- otherwise H-covered Si(001)-2×1, band of the wag of GeH2 bonded to two Si (mixed with the twist of GeH2 bonded to two Si; one mode per cell) at the reacting site before the step Cl* + H* → HCl(g) (with both atoms from the first of two neighbouring top atoms that aren't dimerised (SiH-Cl and GeH-H); each site atom also has an outer H), 2.4 nm² cell: rev-vdW-DF2 harmonic normal-mode frequency 559 cm⁻¹
- amorphous SiO$_{2}$ with 4.1 OH/nm², band of the Si-O stretch of OH bonded to Si (mixed with the motion of the slab's own bonds; the lower in wavenumber of 2 such; 2 modes per cell) at the reacting site before the step O-H* + O-HfCl3* → (O)2HfCl2* + HCl (earlier: HfCl4 binds at O-H and loses Cl as HCl), in-plane cell area of 1.5 nm²: DFT-PBEsol (remark: such values missed their lab check in r2SCAN+rVV10; one small patch, and a learned potential made the glass) mean harmonic wavenumber weighted by IR intensity 961 cm⁻¹
- β-Si$_{3}$N$_{4}$(0001) covered with NH$_{2}$ (6.0 nm⁻²) and NH (6.0 nm⁻²), band of the Si-N stretch of NH bonded to Hf and Si (mixed with the motion of the slab's own bonds; one mode per cell) at the reacting site after the step N-H* + HfCp(NMe2)3 → N-Hf(C5H5)(NMe2)2* + HNMe2, in-plane cell area of 1.5 nm²: r2SCAN+rVV10 (remark: such values missed their lab check in r2SCAN+rVV10; the product may have lower forms) harmonic normal-mode frequency 887 cm⁻¹
- HfZrO4 (Pc), interstitial H, polar orthorhombic phase, Hf and Zr in alternate (001) planes, charge +1, C1 symmetry, local vibrational mode: the 2nd highest of 3, a bend or wag of H across its bond to O: DFT-r2SCAN mode frequency (harmonic) 967 cm⁻¹, harmonic vibrational frequency with ¹⁸O substituted for ¹⁶O at an O site 0.97 Å from the defect H atom 965 cm⁻¹
- 4H-SiC (P63mc), interstitial C, 4H polytype, charge -2, C1 symmetry, local vibrational mode: the 2nd highest of 2: PBEsol at r2SCAN's lattice mode frequency (harmonic) 1008 cm⁻¹
- monoclinic zirconium oxide (P2$_{1}$/c), $\mathrm{H_{i}}$–$\mathrm{Sc_{Zr}}$, charge 0, C1 symmetry, local vibrational mode: the highest of 3, mainly a stretch of O-H: RPBE at r2SCAN's lattice (remark: rough, as the stretch pulls hard on its neighbours) mode frequency (harmonic) 3343 cm⁻¹
- hydroxylated monoclinic HfO$_{2}$($\bar{1}$11) slab carrying 2.3 bridging and 2.3 terminal OH groups per square nanometer, loss peak (mostly the O-H stretch of OH bonded to two Hf) in the infrared difference spectrum (after less before, reacting groups only, field normal to the surface, 20 cm-1 line width) of the step O-H* + O-HfCl3* → (O)2HfCl2* + HCl (earlier: HfCl4 binds at O-H and loses Cl as HCl), in-plane cell area of 1.3 nm²: r2SCAN+rVV10 (remark: such values missed their lab check in r2SCAN+rVV10; the product may have lower forms) harmonic normal-mode frequency 3787 cm⁻¹
- bixbyite indium sesquioxide, $\mathrm{O_{i}}$–$\mathrm{H_{i}}$, charge -1, C3 symmetry, local vibrational mode: the highest of 5, mainly a stretch of O-H: RPBE at r2SCAN's lattice mode frequency (harmonic) 3617 cm⁻¹
- alpha-Al2O3 (R-3c), interstitial N, charge -1, C1 symmetry, local vibrational mode: the 2nd highest of 2: PBEsol at r2SCAN's lattice (remark: its lab check passed, but had no case like this; may lie within the host's longitudinal optical band) mode frequency (harmonic) 886 cm⁻¹
- AlN(10$\bar{1}$0) passivated with one NH$_{2}$ group on every outermost Al and one H atom on every outermost N, gain peak (mostly the less bonded N-H stretch of hydrogen-bonded NH2 bonded to Al) in the infrared difference spectrum (after less before, reacting groups only, field normal to the surface, 20 cm-1 line width) of the step N-H* + SiMe3(NMe2) → N-SiMe3* + HNMe2, in-plane cell area of 0.9 nm²: r2SCAN+rVV10 (remark: the product may have lower forms) harmonic normal-mode frequency 3590 cm⁻¹
- wurtzite GaN (P63mc), B on Ga's site next to interstitial H, charge +1, Cs symmetry, local vibrational mode: the 10th highest of 13, mostly of atoms other than the defect's H and B, in a phonon gap: DFT-r2SCAN (remark: its lab check passed, but had no case like this) mode frequency (harmonic) 485 cm⁻¹, harmonic wavenumber after ¹⁴N → ¹⁵N isotope substitution at an N site 1.52 Å from the defect B atom 477 cm⁻¹
- gaseous OsOCl, name: chlorooxoosmium: ωB97X-D3(BJ) harmonic vibrational frequency of mode 1 of 3 (ascending order) 143 cm⁻¹, harmonic vibrational frequency of mode 2 of 3 (ascending order) 417 cm⁻¹, harmonic vibrational frequency of mode 3 of 3 (ascending order) 1080 cm⁻¹